Q: What does RPBE//r²SCAN+rVV10 give for the reaction HCl(g) → HCl(surface, split or whole) on HCl-adsorbed AlN(10-10) (surface density 9.7 HCl nm⁻², no preadsorbed species) (0.93 nm² cell) (remark: not checked against measurements; a rebuilt layer, which a real surface needn't reach)?
A: The mean reaction energy between zero coverage and this coverage is -1.71 eV and the avg. reaction energy, initial coverage 6.5 nm⁻², final coverage as stated is -0.10 eV.

Task: estimate the HSE06//r²SCAN+rVV10 result for the reaction O(surface) + 2 HF(g) → 2 F(surface) + H2O(g) on initially bare monoclinic HfO2 (-111) surface after exchanging 5.3 O nm⁻² for 2 F apiece (1.31 nm² cell) (remark: not checked against measurements).
Answer: mean reaction energy between zero coverage and this coverage -1.77 eV and avg. reaction energy, initial coverage 3.1 nm⁻², final coverage as stated -1.35 eV